DFT results

## HfZrAl (P6_3/mmc)
HSE06 results
ΔH_f: -0.34 eV/atom

## NbCo2Cu (I4/mmm)
MACE-MPA-0 (machine-learned potential) results
remark: without LO-TO splitting
highest phonon wavenumber at q = 0 (without LO–TO splitting): 238 cm^-1

## NbMo2Se4Te2 (P-6m2), +1.6% uniaxial deformation along [11-20]
TM results
net magnetization: 0.05 Bohr magnetons per atom

## HoInSe2 (R-3m)
HISS results
max. atomic spin moment m_s: 4.008 μB

## CFN (Imm2)
TASK results
calculated energy band gap: 8.29 eV

## In2CS (I-42d)
HSEsol results
calculated E_g (direct): 1.540 eV
harmonic mean of the directional hole effective masses: 0.256 m_e

## Fe2Ni9As (P4/mmm)
PBEsol+DMFT results
long-time d-shell moment in the paramagnet (maximum over sites): 2.546 μB
largest instantaneous d-shell magnetic moment: 2.762 μB

## VSn2O6 (P4_2/mnm)
LAK results
remark: not the ground state; doubtful: it includes the strain energy of another functional's geometry
ΔH_f: -2.25 eV/atom

## Sn3Si4C2Ge5 (R3m)
PBEsol results
DOS within ~0.4 eV of E_F: 0.175 states/eV per atom

## C7H6N4Te (P-1)
r2SCAN+D3(BJ) results
atomic volume: 11.1 Å3/atom

## Cu2CoSiSe4 (Pmn2_1)
PBEsol results
remark: not the ground state
net magnetization: 0.35 Bohr magnetons per atom

## RuFe3Ga4 (P4/mmm)
vdW-DF2 results
atomic volume: 13.6 Å3/atom

## Ru2B3 (P63/mmc), at 10 GPa
vdW-DF-cx results
DOS within ~0.2 eV of E_F: 0.198 states/eV per atom

## HgZn5 (P-62m)
r2SCAN results
DOS within ~0.2 eV of E_F: 0.282 states/eV per atom

## VNbO5 (P4/nmm), +1.5% uniaxial deformation along [100]
r2SCAN+D3(BJ) results
harmonic mean of the directional hole effective masses: 2.229 m_e
elastic strain energy: 1.248 meV atom⁻¹
uniaxial stress (tension positive): 1.977 GPa

## SrPdP6 (C2/m)
SOGGA results
remark: doubtful: the gap is so narrow that the bands may be crossed or inverted
calculated energy band gap: 0.09 eV

## Co3Pt4Cu5 (P3m1), lattice parameters set to Co3Ag4Cu5 values
PBEsol results
DOS within ~0.4 eV of E_F: 0.771 states/eV per atom
DOS spin polarization near E_F: -33.89 %
Hill-averaged shear modulus G_H: 70.21 GPa
Young's modulus (Voigt–Reuss–Hill average): 187.2 GPa
elastic tensor component C11: 347.6 GPa
elastic tensor component C12: 144.4 GPa

## Zr3In2S6 (C2/m), biaxially strained by -1.5% in the (010) plane
r2SCAN results
lattice parameter a: 6.197 Å
cell length b: 10.96 Å
c lattice constant: 7.819 Å
density: 4.510 g/cm^3
nearest-neighbor distance averaged over all atoms: 2.664 Å
d_min(S–first shell): 2.578 Å

## Ir2Ni2Cu2AlGa5 (I4mm), under 4 GPa pressure
PET-OMAD-S (machine-learned potential) results
atomic volume: 12.6 Å3/atom

## Mn2Ru3Pt2Ni3 (P4/mmm)
PBEsol results
transverse acoustic velocity v_T in polycrystalline form: 2.999 km/s
elastic Debye temperature θ_D: 426.2 K

## Ba2HgSe2F2 (P-4m2)
SevenNet-0+D3(BJ) (machine-learned potential) results
atomic volume: 24.9 Å3/atom

## Co2NiAl5 (R-3m)
MEAM (force field) results
remark: without LO-TO splitting
highest phonon wavenumber at q = 0 (without LO–TO splitting): 309 cm^-1

## CeLaCd3Pb3 (P-4m2), biaxially strained by -2.4% in the (100) plane
r2SCAN results
c lattice constant: 9.340 Å
density: 9.696 g/cm^3
nearest-neighbor distance averaged over all atoms: 3.271 Å
d_min(Pb–first shell): 3.263 Å
distance from lead to the furthest atom in its first coordination sphere: 3.433 Å
strain along the (100) plane normal: 2.427 %

## ZrPd3Ge2Si2 (Pm)
LDA results
calculated energy band gap: 0.00 eV

## YNi2TaO6 (R3)
r2SCAN results
Hill-averaged shear modulus G_H: 69.35 GPa
Young's modulus (Voigt–Reuss–Hill average): 182.9 GPa
elastic tensor component C11: 272.4 GPa
elastic tensor component C12: 140.5 GPa
elastic tensor component C13: 118.2 GPa

## ZrTi3Co2Ni2Ge4 (Pm)
PBEsol results
atomic volume: 13.9 Å3/atom

## Ca4Ni4Cd (C2/m)
HSE06 results
ΔH_f: -0.12 eV/atom

## Sc4Mn2Fe2Si3Ge (Pm), +3% biaxial strain in the (010) plane, other dimensions held
r2SCAN results
nearest-neighbor distance averaged over all atoms: 2.620 Å
d_min(Ge–first shell): 2.571 Å
distance from germanium to the furthest atom in its first coordination sphere: 2.847 Å

## Cs2PbTe2 (Ibam), biaxially strained by +1.2% in the (001) plane
PBEsol results
elastic strain energy: 1.096 meV atom⁻¹
mean in-plane stress σ_∥ (positive = tensile): 0.300 GPa

## MgMn2B2 (I4/mmm)
MACE-MPA-0 (machine-learned potential) results
lowest zone-centre optic mode frequency (negative when imaginary): 119.5 cm^-1

## Hf3Zr2NbN6 (P3m1)
PET-OMAD-S (machine-learned potential) results
ΔH_f: -1.82 eV/atom

## AlCoNi2C (P4/mmm)
PBEsol+DMFT results
long-time d-shell moment in the paramagnet (maximum over sites): 0.376 μB
largest instantaneous d-shell magnetic moment: 1.445 μB
quasiparticle mass renormalization: 1.477